{"formula": "zircon-type ZrSiO4", "case": "iron incorporated on the silicon sublattice (FeSi)", "xc": "HSE", "remark": "less sure for a partly filled d or f shell; a charge may not be stable; the host's gap may be too narrow; this method missed its lab check", "transition level above valence band (+2/+1) [eV]": 0.17, "transition level below conduction band (+2/+1) [eV]": 6.29}
{"formula": "hexagonal La2O3", "case": "zirconium–nitrogen complex (ZrLa–NO), lowest formation energy configuration for each q", "xc": "r²SCAN", "remark": "not checked against measurements", "relaxation volume (charge +3, Fermi level at the valence band top) [Å³]": 4.7, "relaxation volume (charge +3, Fermi level at the conduction band bottom) [Å³]": 5.5}
{"formula": "Si(100)-(2×1):Br with one Br per dimer Si atom", "case": "one impact of a neutral 50 eV Ar atom, incident at 30° from the normal, on a line that passes 1.73 Å from Br 2.1 Å above the top and 1.54 Å from Si 1.2 Å below the top, slab at 0 K, depths below the host's highest atom, negative above it", "xc": "r²SCAN molecular dynamics", "remark": "one trajectory, not a mean", "gain in potential energy (at 27.5 fs) [eV]": 9.80, "gain in potential energy (at 32.3 fs) [eV]": 4.28, "gain in potential energy (at 53.1 fs) [eV]": 23.23, "gain in potential energy (at 222 fs) [eV]": 28.01, "gain in potential energy (at 384 fs) [eV]": 25.72, "gain in potential energy (at 555 fs) [eV]": 23.12}
{"formula": "hexagonal MoP", "sg": "P-6m2, #187", "case": "self-supporting film (orientation (11-20), thickness 0.65 nm), 4 atomic planes, ordered array of 5.6 Cl adatoms per nm² on the upper surface, at 300 K, current flow in the [0001] direction", "xc": "r²SCAN", "remark": "not checked against measurements; magnetic here, unlike the bulk, perhaps spuriously; functionals differ widely on its moments; the adsorbed atoms are so close that they probably repel and overlap", "ballistic conductance per width [G₀/nm]": 3.90, "ballistic conductance per cross-sectional area [×10¹⁵ S/m²]": 0.466, "ratio to the bulk's ballistic conductance per area": 0.635, "ratio to the bulk's conductivity (at the same constant relaxation time)": 0.369, "share of the ballistic conductance in the majority spin channel [%]": 46, "ratio to the clean film's ballistic conductance (along the same crystal direction)": 0.802}
{"formula": "gaseous Ni(OAc)", "case": "name: (acetato)nickel", "xc": "G0W0@ωB97X-D3(BJ)//ωB97X-D3(BJ)", "remark": "not checked against measurements", "binding energy of occupied level 13 (counted from the highest, with levels of like energy grouped) [eV]": 14.1, "binding energy of occupied level 14 (counted from the highest, with levels of like energy grouped) [eV]": 15.6, "binding energy of occupied level 15 (counted from the highest, with levels of like energy grouped) [eV]": 15.8, "binding energy of occupied level 16 (counted from the highest, with levels of like energy grouped) [eV]": 15.9, "binding energy of occupied level 17 (counted from the highest, with levels of like energy grouped) [eV]": 17.9, "binding energy of occupied level 18 (counted from the highest, with levels of like energy grouped) [eV]": 23.8}
{"formula": "Cu(111) with no preadsorbed species", "case": "band of the Mo-O stretch of O bonded to Mo (one mode per cell) at the reacting site after the step MoOCl4 → MoOCl3* + Cl*, cell area 0.9 nm²", "xc": "r²SCAN+rVV10", "remark": "the product may have lower forms", "mean length of the stretching bonds [Å]": 1.666, "Cartesian force constant between the bond's two atoms (along the bond) [eV/Å²]": 49.1}
{"formula": "bare InP(110)", "case": "reaction N2H4 → NHNH2* + H* (dissociative adsorption), 1.47 nm² cell", "xc": "r²SCAN+rVV10", "remark": "this method missed its lab check on barriers", "activation barrier (from the adsorbed state) [eV]": 1.52, "transition-state energy (relative to the separated reactants) [eV]": 0.16, "reverse barrier [eV]": 0.86}
{"formula": "amorphous In-Ga-Zn oxide (In:Ga:Zn = 2:1:2)", "case": "O atom (of those within 4 Å) whose 1s level changes most at interstitial H (charge -1)", "xc": "LAK ΔSCF on r²SCAN geometries", "remark": "not checked against measurements; a learned potential made the glass; some sites aren't minima in HSE06; some sites include a lasting rearrangement of the glass; most sites probably have a lower form", "scatter (1σ) of the core-level O 1s binding-energy shift (over 28 sites) [eV]": 0.42}